Mg2GeO4 (Fd-3m) was studied in DFT-r2SCAN, where its density ρ equals 4.395 g/cc, its ⟨d<sub>NN</sub>⟩ equals 1.864 Å, its unit cell dimension a equals 8.242 Å and its average distance from Ge to its 4 nearest neighbors equals 1.786 Å. Measurements on it find a density of 4.38 g/cm³ (spinel) and a = 8.255 Å (spinel, high-pressure phase). Within r²SCAN+SOC, HfTaGaC (P-3m1) (+0.5% biaxial strain in the (11-20) plane) is found to have a volume of 15.2 Å^3/atom. ordered Na<sub>0.5</sub>Li<sub>0.5</sub>Se (P-6m2) was studied in DFT-r2SCAN, where its volume equals 23.2 Å^3/atom. Within MACE-MPA-0 (machine-learned potential), Cu<sub>2</sub>CdSiS<sub>3</sub>Se (Cm) is found to have a compression modulus of 65 GPa. NbRhZn (I4mm) was studied in DFT-PBEsol (remark: without LO-TO splitting), where its highest optical phonon frequency at Γ equals 241 cm-1. Within PET-OMat-S (machine-learned potential), CaZr<sub>2</sub>Ir<sub>2</sub> (I4/mmm) is found to have a volume of 22.7 Å^3/atom. Within r²SCAN+rVV10, GeMoCSn (P-4m2) is found to have a density of states N(E) averaged over approximately E<sub>F</sub> ± 0.2 eV of 0.428 states/eV per atom. Within DFT-HSE06, MgHg<sub>2</sub>SeTe<sub>2</sub> (P3m1) is found to have a volume of 32.8 Å^3/atom. Within PET-OMat-S (machine-learned potential), Ir<sub>2</sub>Cu<sub>2</sub>Ni (C2/m) is found to have a G<sub>VRH</sub> of 101.3 GPa, a VRH-averaged elastic modulus E of 262.9 GPa, a VRH Poisson's ratio of 0.298, an isotropic aggregate V<sub>P</sub> of 4.916 km s⁻¹, an aggregate shear-wave velocity V<sub>S</sub> of 2.638 km s⁻¹ and a Θ<sub>D</sub> (elastic) of 372.9 K. Within DFT-PBEsol, orthorhombic tridymite (silica) (C222<sub>1</sub>) (-1% biaxial strain in the (100) plane) is found to have a ΔE vs. the undeformed cell of 0.778 meV atom⁻¹ and a mean in-plane stress σ<sub>∥</sub> (positive = tensile) of -0.836 GPa. Within DFT-HSE06, ZrAgIn (P6<sub>3</sub>/mmc) is found to have a Θ<sub>D</sub> (elastic) of 309.4 K. Within MS0, zinc-blende Si<sub>0.5</sub>Ge<sub>0.5</sub> (+1% uniaxial strain along [110]) is found to have a ΔE vs. the undeformed cell of 0.943 meV atom⁻¹ and a longitudinal stress in uniaxial tension (+) or compression (−) of 1.530 GPa. Within DFT-r2SCAN, hcp cadmium (P6<sub>3</sub>/mmc) (at 3 GPa) is found to have a density of states N(E) averaged over approximately E<sub>F</sub> ± 0.2 eV of 0.198 states/eV per atom, an average v<sub>F</sub> of 15.16 10⁵ m/s, a Drude ħω_p (rms average over x, y and z) of 8.138 eV, an unscreened plasma energy in the basal plane of 7.897 eV, an ω<sub>p</sub> ∥ c of 8.599 eV and a ρ<sub>0λ</sub> averaged over transport directions of 12.12 10⁻¹⁶ Ω m². Within DFT-r2SCAN, Mg2SSe (I-42d) (-3% biaxial strain in the (001) plane) is found to have an ε<sub>⊥</sub> (normal to the (001) plane) of 3.918 %. Within PET-OMat-S (machine-learned potential), ZrTi<sub>2</sub>ZnIn<sub>2</sub> (I4/mmm) is found to have a compression modulus of 94 GPa. ordered Ga<sub>0.2</sub>Al<sub>0.8</sub>P<sub>0.2</sub>As<sub>0.8</sub> (Imm2) (at 6 GPa) was studied in DFT-r2SCAN, where its longest Ga bond length in the first coordination shell equals 2.402 Å and its ΔV/V<sub>0</sub> equals -6.471 %.